thermal atomic layer deposition of Rh on Rh(111) using RhCl3, HI and H2, pulsed in that order, doses: 10 Pa for 2 s then 100 Pa for 10 s then 100 Pa for 10 s, with 5 s purges; a mean-field microkinetic model on r²SCAN+rVV10//rev-vdW-DF2 (worse than guessing on published processes) (remark: this model missed its lab check; the slab's lower magnetic state isn't used); minimum ALD-window substrate temperature (50–400 °C scanned) 125 °C; highest temperature of the ALD window, scanned from 50 to 400 °C 325 °C
Ru growth on Ru(0001) by thermal ALD with EBBDRu followed by N2H4, doses: 10 Pa for 2 s then 100 Pa for 10 s, with 5 s purges, PhEt: ethylbenzene; a mean-field microkinetic model on r²SCAN+rVV10//rev-vdW-DF2 (worse than guessing on published processes) (remark: this model missed its lab check; the precursor already loosens a ligand as it lands; the model has no sink for the precursor's carbon, so any that stays limits growth); minimum ALD-window substrate temperature (50–400 °C scanned) 400 °C
thermal Ir ALD on Ir(111) with (EtCp)Ir(CHD) as the precursor, HI as the first co-reactant and H2 as the second, doses: 10 Pa for 2 s then 100 Pa for 10 s then 100 Pa for 10 s, with 5 s purges, chd: 1,3-cyclohexadiene; a mean-field microkinetic model on r²SCAN+rVV10//rev-vdW-DF2 (worse than guessing on published processes) (remark: this model missed its lab check; the model has no sink for the precursor's carbon, so any that stays limits growth); minimum ALD-window substrate temperature (50–400 °C scanned) 325 °C